Simulation summary

1. Ag3As [Pm-3m]: PBEsol ΔHf 0.42 eV/atom
2. Al3Ru2 [I4/mmm]: PBEsol ΔHf -0.68 eV/atom
3. RuTaW2 [Pm]: PBEsol ΔHf 0.01 eV/atom
4. CHf2N2Ti [I4mm]: HSE06 (remark: doubtful: it includes the strain energy of another functional's geometry) ΔHf -1.54 eV/atom
5. N6Nb3Ta2V [P-6m2]: PBEsol ΔHf -1.26 eV/atom
6. S5SeTi3 [Cm]: r2SCAN (remark: doubtful: it includes the strain energy of another functional's geometry) ΔHf -1.47 eV/atom
7. Cd3HgTe6Zn2 [P3m1]: PET-OMat-S (machine-learned potential) ΔHf -0.40 eV/atom
8. AgAl6La [P4/mmm]: PBEsol ΔHf -0.24 eV/atom